DFT results

[r2SCAN meta-GGA] amorphous HfO2 between TaN(001) electrodes, O atom (bonded to 4 Hf at 2.14 to 2.81 Å and 1 Ta at 2.16 Å; 2.0 Å into the amorphous HfO2 from the electrode's outer plane) in a stack (remark: one small model of the interface): Bader charge of O (ground state) = -1.38 e, gain of electrons on the atom with a core hole (in the bands within about 1 eV of the Fermi level) = -0.01
[r2SCAN meta-GGA] alpha-Al2O3 (R-3c, no. 167), Cd-on-Al substitution (CdAl), q = -1: Bader charge of O (mean over 3 atoms 2.1 Å from the defect's centre) = -1.57 e, Bader charge of O (mean over 3 atoms 2.3 Å from the defect's centre) = -1.62 e, Bader charge of Al (mean over 4 atoms 2.9 Å from the defect's centre) = 2.51 e, Bader charge of Al (mean over 3 atoms 3.1 Å from the defect's centre) = 2.51 e, Bader charge of O (mean over 2 atoms 3.2 Å from the defect's centre) = -1.68 e, Bader charge of O (one atom 4.2 Å from the defect's centre) = -1.67 e
[r2SCAN meta-GGA] β-Ga2O3, Ge-on-Ga substitution (GeGa), charge +1, on the Ga site with 4 O at 1.84 to 1.87 Å, atom: O with 1 Ge at 1.78 Å and 3 Ga at 2.06 to 2.18 Å, 1.8 Å from the defect: Bader charge of O (ground state) = -1.30 e, change in the Bader charge of O (from the perfect crystal) = 0.01 e
[r2SCAN meta-GGA] hafnium zirconium oxide HfZrO4 (Pc, no. 7), interstitial H atom adjacent to a Zr monovacancy (H(i)–V(Zr)), polar orthorhombic phase, Hf and Zr in alternate (001) planes, charge -1, atom: O with 1 H at 0.98 Å and 2 Hf at 2.09 to 2.15 Å, 1.0 Å from the defect: Bader charge of O (ground state) = -1.35 e, change in the Bader charge of O (from the perfect crystal) = -0.03 e